DFT results

formula	space group	system	functional	calculated largest energy gap near the Fermi level [eV]	calculated gap between the highest occupied and lowest unoccupied levels [eV]	total spin moment per cell [μ_B]	largest local spin magnetic moment μ_spin [μ_B]	experiment
MoO3-II	No. 11	Au substituting for Mo (Au_{Mo}), 1 in every 8 substituted	HSE06	1.915	1.915	1	0.886	undoped MoO3 (Pnma): band gap = 2.9 eV